wurtzite ZnO with Na on 8.33% of the cation sites and Al on 8.33% of the cation sites, stress-free, one quasi-random Zn40Na4Al4O48 cell / DFT (PBEsol) (remark: the same calculation in r2SCAN+rVV10 missed its lab check) / ε∞,⊥ 4.73 / optical dielectric constant along the c-axis 4.75
wurtzite-structure GaN with 12.5% of its cation sites occupied by Sc, unstressed, disorder represented by a single Ga42Sc6N48 quasirandom cell / r2SCAN meta-GGA (remark: the same calculation in r2SCAN+rVV10 missed its lab check) / ε∞,⊥ 5.53 / optical dielectric constant along the c-axis 5.69
wurtzite-structure GaN, (0001) thin film under 0% biaxial strain / r2SCAN+rVV10 (remark: this method missed its lab check) / ε∞,⊥ 5.38 / optical dielectric constant along the c-axis 5.54
wurtzite-structure ZnO with 41.7% of its cation sites occupied by Mg, unstressed, disorder represented by a single Zn28Mg20O48 quasirandom cell / r2SCAN+rVV10 (remark: this method missed its lab check) / ε∞,⊥ 3.53 / optical dielectric constant along the c-axis 3.59
wurtzite Al0.67Sc0.33N with Ga on 8.33% of the cation sites, (0001) film at -3% biaxial strain, one quasi-random Al28Sc16Ga4N48 cell / r2SCAN+rVV10 (remark: this method missed its lab check) / ε∞,⊥ 5.04 / optical dielectric constant along the c-axis 5.24
wurtzite-structure AlN with 8.33% of its cation sites occupied by Sc, (0001) film, +2% epitaxial strain, one Al44Sc4N48 SQS supercell / r2SCAN meta-GGA (remark: the same calculation in r2SCAN+rVV10 missed its lab check) / ε∞,⊥ 4.43 / optical dielectric constant along the c-axis 4.61
wurtzite-structure Al0.83Sc0.17N with 16.7% of its cation sites occupied by Ga, unstressed, disorder represented by a single Al32Sc8Ga8N48 quasirandom cell / DFT-LDA (remark: the same calculation in r2SCAN+rVV10 missed its lab check) / ε∞,⊥ 5.11 / optical dielectric constant along the c-axis 5.34
wurtzite-structure GaN with 16.7% of its cation sites occupied by Gd, unstressed, disorder represented by a single Ga40Gd8N48 quasirandom cell / r2SCAN+rVV10 (remark: this method missed its lab check) / ε∞,⊥ 5.89 / optical dielectric constant along the c-axis 5.98
wurtzite-structure Al0.67Sc0.33N with 8.33% of its cation sites occupied by La, (0001) film, +3% epitaxial strain, one Al28Sc16La4N48 SQS supercell / DFT-LDA (remark: the same calculation in r2SCAN+rVV10 missed its lab check) / ε∞,⊥ 6.00 / optical dielectric constant along the c-axis 6.27
wurtzite-structure GaN with 33.3% of its cation sites occupied by Sc, (0001) film, +3% epitaxial strain, one Ga32Sc16N48 SQS supercell / r2SCAN meta-GGA (remark: the same calculation in r2SCAN+rVV10 missed its lab check) / ε∞,⊥ 5.91 / optical dielectric constant along the c-axis 6.05
wurtzite-structure Al0.67Sc0.33N with 8.33% of its cation sites occupied by Y, (0001) film, -2% epitaxial strain, one Al28Sc16Y4N48 SQS supercell / r2SCAN meta-GGA (remark: the same calculation in r2SCAN+rVV10 missed its lab check) / ε∞,⊥ 5.18 / optical dielectric constant along the c-axis 5.33
wurtzite-structure GaN with 4.17% of its cation sites occupied by B, (0001) film, -3% epitaxial strain, one Ga46B2N48 SQS supercell / r2SCAN+rVV10 (remark: this method missed its lab check) / ε∞,⊥ 5.18 / optical dielectric constant along the c-axis 5.61
wz-AlN containing compensating V_cation (2.08% of cation sites) and V_N (2.08% of N sites), variable-cell relaxation to zero stress, Al47N47 supercell / r2SCAN+rVV10 (remark: this method missed its lab check) / ε∞,⊥ 4.28 / optical dielectric constant along the c-axis 4.41
wurtzite Al0.67Sc0.33N with 6.25% Be on the cation sublattice compensated by V_N on 2.08% of N sites, unstressed, disorder represented by a single Al29Sc16Be3N47 quasirandom cell / DFT-LDA (remark: the same calculation in r2SCAN+rVV10 missed its lab check) / ε∞,⊥ 5.44 / optical dielectric constant along the c-axis 5.78
wurtzite-structure Ga0.75Sc0.25N with 4.17% of its cation sites occupied by La, unstressed, disorder represented by a single Ga34Sc12La2N48 quasirandom cell / r2SCAN meta-GGA (remark: the same calculation in r2SCAN+rVV10 missed its lab check) / ε∞,⊥ 5.87 / optical dielectric constant along the c-axis 5.96
Li/Hf co-substituted wurtzite AlN with cation-site fractions of 4.17% Li and 8.33% Hf, unstressed, disorder represented by a single Al42Hf4Li2N48 quasirandom cell / DFT (PBEsol) (remark: the same calculation in r2SCAN+rVV10 missed its lab check) / ε∞,⊥ 4.87 / optical dielectric constant along the c-axis 5.14
wurtzite AlN with B on 4.17% of the cation sites and Y on 4.17% of the cation sites, stress-free, one quasi-random Al44B2Y2N48 cell / r2SCAN meta-GGA (remark: the same calculation in r2SCAN+rVV10 missed its lab check) / ε∞,⊥ 4.37 / optical dielectric constant along the c-axis 4.52
Mg/W co-substituted wurtzite GaN with cation-site fractions of 25% Mg and 8.33% W, unstressed, disorder represented by a single Ga32Mg12W4N48 quasirandom cell / DFT (PBEsol) (remark: the same calculation in r2SCAN+rVV10 missed its lab check) / ε∞,⊥ 6.43 / optical dielectric constant along the c-axis 6.66
Li/Hf co-substituted wurtzite GaN with cation-site fractions of 12.5% Li and 25% Hf, unstressed, disorder represented by a single Ga30Hf12Li6N48 quasirandom cell / DFT (PBEsol) (remark: the same calculation in r2SCAN+rVV10 missed its lab check) / ε∞,⊥ 6.27 / optical dielectric constant along the c-axis 6.67
wurtzite AlN with Mg on 8.33% of the cation sites and Si on 8.33% of the cation sites, (0001) film at +2% biaxial strain, one quasi-random Al40Mg4Si4N48 cell / DFT-LDA (remark: the same calculation in r2SCAN+rVV10 missed its lab check) / ε∞,⊥ 4.54 / optical dielectric constant along the c-axis 4.74
wurtzite Al0.75Sc0.25N with In on 4.17% of the cation sites, stress-free, one quasi-random Al34Sc12In2N48 cell / HSE06 hybrid DFT (remark: the same calculation in r2SCAN+rVV10 missed its lab check) / ε∞,⊥ 4.67 / optical dielectric constant along the c-axis 4.87
wurtzite-structure AlN with 25% of its cation sites occupied by Sc, (0001) film, +2% epitaxial strain, one Al36Sc12N48 SQS supercell / DFT-LDA (remark: the same calculation in r2SCAN+rVV10 missed its lab check) / ε∞,⊥ 5.19 / optical dielectric constant along the c-axis 5.50
Li/Zr co-substituted wurtzite GaN with cation-site fractions of 2.08% Li and 4.17% Zr, unstressed, disorder represented by a single Ga45Zr2LiN48 quasirandom cell / HSE06 hybrid DFT (remark: the same calculation in r2SCAN+rVV10 missed its lab check) / ε∞,⊥ 5.19 / optical dielectric constant along the c-axis 5.34
wurtzite-structure Al0.75Sc0.25N with 12.5% of its cation sites occupied by Lu, unstressed, disorder represented by a single Al30Sc12Lu6N48 quasirandom cell / HSE06 hybrid DFT (remark: the same calculation in r2SCAN+rVV10 missed its lab check) / ε∞,⊥ 4.81 / optical dielectric constant along the c-axis 5.05
wurtzite AlN with Ca on 25% of the cation sites and Ti on 25% of the cation sites, stress-free, one quasi-random Al24Ca12Ti12N48 cell / r2SCAN meta-GGA (remark: the same calculation in r2SCAN+rVV10 missed its lab check) / ε∞,⊥ 5.46 / optical dielectric constant along the c-axis 5.57
wurtzite-structure Al0.75Sc0.25N with 8.33% of its cation sites occupied by B, unstressed, disorder represented by a single Al32Sc12B4N48 quasirandom cell / DFT (PBEsol) (remark: the same calculation in r2SCAN+rVV10 missed its lab check) / ε∞,⊥ 5.34 / optical dielectric constant along the c-axis 5.58
wurtzite-structure ZnO with 33.3% of its cation sites occupied by Sr, unstressed, disorder represented by a single Zn32Sr16O48 quasirandom cell / DFT-LDA (remark: the same calculation in r2SCAN+rVV10 missed its lab check) / ε∞,⊥ 4.37 / optical dielectric constant along the c-axis 4.37
wurtzite-type GaN with Sc substituting 41.7% of the cations in c-axis-oriented columns, variable-cell relaxation to zero stress, Ga28Sc20N48 supercell / r2SCAN+rVV10 (remark: this method missed its lab check) / ε∞,⊥ 5.83 / optical dielectric constant along the c-axis 5.92
wurtzite-structure Ga0.75Sc0.25N with 33.3% of its cation sites occupied by Al, unstressed, disorder represented by a single Ga20Al16Sc12N48 quasirandom cell / HSE06 hybrid DFT (remark: the same calculation in r2SCAN+rVV10 missed its lab check) / ε∞,⊥ 4.98 / optical dielectric constant along the c-axis 5.15
Zn/Si co-substituted wurtzite GaN with cation-site fractions of 8.33% Zn and 8.33% Si, (0001) film, -2% epitaxial strain, one Ga40Zn4Si4N48 SQS supercell / r2SCAN+rVV10 (remark: this method missed its lab check) / ε∞,⊥ 5.22 / optical dielectric constant along the c-axis 5.57
In-doped wurtzite ZnO with In on 4.17% of cation sites and charge-compensating vacancies on 2.08% of cation sites, unstressed, disorder represented by a single Zn45In2O48 quasirandom cell / r2SCAN meta-GGA (remark: the same calculation in r2SCAN+rVV10 missed its lab check) / ε∞,⊥ 4.40 / optical dielectric constant along the c-axis 4.45
Be/Si co-substituted wurtzite GaN with cation-site fractions of 12.5% Be and 12.5% Si, unstressed, disorder represented by a single Ga36Be6Si6N48 quasirandom cell / HSE06 hybrid DFT (remark: the same calculation in r2SCAN+rVV10 missed its lab check) / ε∞,⊥ 4.92 / optical dielectric constant along the c-axis 5.08